First-principles data

According to MACE-MPA-0 (machine-learned potential), Fe2Co9Pd [P3m1] has a GH of 69.14 GPa, an E_VRH of 182.8 GPa, an elastic stiffness constant C11 of 279.3 GPa, an elastic stiffness constant C12 of 143.1 GPa, an elastic stiffness constant C13 of 92.74 GPa and an elastic stiffness constant C33 of 322.9 GPa.
According to SevenNet-0 (machine-learned potential), Cu₃Ni₄LuO₁₂ [Im3̄, No. 204] has a GH of 34.74 GPa, an E_VRH of 95.36 GPa, an elastic stiffness constant C11 of 175.5 GPa, an elastic stiffness constant C12 of 99.21 GPa, an elastic stiffness constant C44 of 32.63 GPa and a Poisson's ratio νH in the Hill approximation of 0.372.